Crystal; Space group; Functional; Result
TaMoTe4; R3m; r2SCAN+rVV10; "maximum atomic magnetic moment μ_max 0.36 Bohr magnetons; magnetisation μ0M 0.05 T; magnitude of the spin polarisation of the Fermi-level density of states 8 %; energy of the lowest non-ferromagnetic order relative to the ferromagnetic state 0.0 meV per magnetic atom"
BaPbCl4; I41/amd; an optimally tuned hybrid (PBE-based); "tuned fraction of short-range exact exchange 41.3 %; ⟨r²⟩ − ⟨r⟩² of the Wannier function used for tuning 2.09 Å²"